Computed values

According to a mean-field microkinetic model on r2SCAN+rVV10//rev-vdW-DF2 (worse than guessing on published processes), thermal ALD of NiSi2 on Si-terminated NiSi2(111) from Ni(CO)4, then SiH2Cl2 (doses: 10 Pa for 2 s then 100 Pa for 10 s, with 5 s purges) (remark: this model missed its lab check; growth from the precursor alone may be false; the model has no sink for the precursor's carbon, so any that stays limits growth; saturation is unsure, as dense layers rebuild the surface; no growth of NiSi2, with solid SiO2 favoured; that may be false, as this functional puts deposition too far uphill) has a net Ni growth per cycle (100 °C) of 0.00 atoms/nm² and a net Si growth per cycle (100 °C) of 0.00 atoms/nm².